[HSE06-D3(BJ)//r2SCAN+rVV10 with a CCSD(T) cluster correction] α-cristobalite SiO2 (101) slab, OCH3 coverage 4.9 nm⁻², etch step (*O)3Si(OCH3) + HCl(g) → (*O)2SiCl(OCH3) + *OH (HCl breaking the Si-O back bond), A_cell = 1.63 nm² (remark: r2SCAN+rVV10 missed its lab check on barriers): activation barrier (from the adsorbed state) = 1.70 eV, transition-state energy (relative to the separated reactants) = 1.39 eV, reverse barrier = 0.14 eV, overall barrier (largest rise from any state to a later one) = 1.70 eV